Calculated properties

Compound & Space group & System & Theory & Remark & Ionization potential (IP) [eV] & experiment \\
\hline
elemental silicon-I (111) & - & H-terminated 6.3 Å slab & LDA & - & 5.01 & - \\
rutile hafnium dioxide (001) & - & thickness t = 6.4 Å & HSE06@PBE & - & 7.71 & - \\
ZrHfN$_{2}$I$_{2}$ & R3m, no. 160 & two-dimensional (2D) nanosheet, 2-layer stack & r2SCAN+rVV10 & doubtful & 5.21 & - \\
cubic germanium monotelluride (100) & Fm$\bar{3}$m, no. 225 & thickness t = 12.0 Å & r²SCAN & - & 4.20 & - \\
ZnCdMgO$_{3}$ (11$\bar{2}$0) & P3m1, no. 156 & thickness t = 9.4 Å & LDA & - & 5.46 & - \\
tellurobismuthite (bismuth(III) telluride) & - & two-dimensional (2D) nanosheet, 2-layer stack & r2SCAN+D3(BJ) & - & 5.25 & Bi2Te3 (R-3m): ionisation energy = 5.3 eV (photoemission threshold) \\
RuMgN$_{2}$ (11$\bar{2}$0) & R3m, no. 160 & thickness t = 9.8 Å & PBEsol & - & 3.68 & - \\
HgCd2S2Se & P3m1 & (11-20) surface, 6.3 Å film & HSE06 & - & 6.20 & - \\
InAlNSb & P3m1 & (11-20) surface, 3.9 Å film & PBEsol & - & 5.15 & - \\
AuAg$_{3}$S$_{2}$ (0001) & R32, no. 155 & thickness t = 11.0 Å & PBEsol & - & 5.61 & - \\
antifluorite dimagnesium stannide (111) & - & thickness t = 7.8 Å & PBE+D3(BJ) & doubtful: the cell isn't fully relaxed & 3.62 & - \\
PbMgLi$_{2}$ (0001) & P6$_{3}$/mmc, no. 194 & thickness t = 4.3 Å & HSEsol & - & 3.06 & - \\
LaSO (110) & Cmce, no. 64 & thickness t = 8.0 Å & r²SCAN & - & 3.93 & - \\
TiRbPBr$_{2}$ (11$\bar{2}$0) & P$\bar{6}$m2, no. 187 & thickness t = 6.3 Å & r²SCAN & - & 4.74 & - \\
ScB$_{2}$N$_{3}$ (110) & C2/m, no. 12 & thickness t = 7.6 Å & r²SCAN & - & 5.11 & - \\
BiYI$_{6}$ & R3, no. 146 & two-dimensional (2D) nanosheet, 1L & LDA & - & 6.70 & - \\
AlBN$_{2}$ (11$\bar{2}$0) & R3m, no. 160 & thickness t = 8.6 Å & PBE & - & 5.03 & - \\
Sb2Se2Te & R3m & sheet, 2 layers & PBE+D3(BJ) & doubtful & 5.40 & - \\
CdAs & Pbca & (010) surface, 7.8 Å film & LDA & - & 4.70 & - \\
NbBiC$_{2}$ & R3m, no. 160 & two-dimensional (2D) nanosheet, 1L & r2SCAN+rVV10 & doubtful & 5.98 & - \\
MoWSeS$_{2}$Te & - & two-dimensional (2D) nanosheet & HSE06@PBE & doubtful & 6.16 & - \\
InGaAsSb & R3m & (11-20) surface, 4.3 Å film & r²SCAN & - & 5.27 & - \\
cristobalite-like GeSe2 & I-42d & (110) surface, 8.1 Å film & PBE & - & 5.84 & - \\
CuLiHBr (11$\bar{2}$0) & R3m, no. 160 & thickness t = 5.6 Å & PBE & - & 5.14 & - \\
WMoO6 & Pm & sheet, 1 layer & LDA & doubtful & 9.06 & - \\
aluminium nitride (AlN) & - & (110)-oriented film, approximately 11 Å thick, with Ga on the outermost Al sites & PBEsol & - & 6.01 & - \\
indium(III) arsenide (InAs) & - & (110)-oriented film, approximately 9 Å thick, with N on the outermost As sites & PBE+D3(BJ) & - & 4.80 & - \\
In3PAsSb & Cm & (010) surface, 4.4 Å film & r²SCAN & - & 5.29 & - \\
rock-salt silver(I) chloride (001) & Fm$\bar{3}$m, no. 225 & thickness t = 8.4 Å & PBEsol & - & 5.64 & AgCl (Fm-3m): ionisation energy = 6 eV (photoemission threshold) \\
BiSb3Se3Te3 & Cm & sheet, 2 layers & r²SCAN & doubtful & 5.40 & - \\
HfSiC$_{2}$ (11$\bar{2}$0) & P3m1, no. 156 & thickness t = 6.6 Å & PBE & - & 4.00 & - \\
wurtzite GaAs & P63mc & (11-20) surface, 4.1 Å film & HSE06@PBE & - & 5.89 & GaAs (F-43m): ionisation energy = 5.47 eV (vacuum-cleaved surface) \\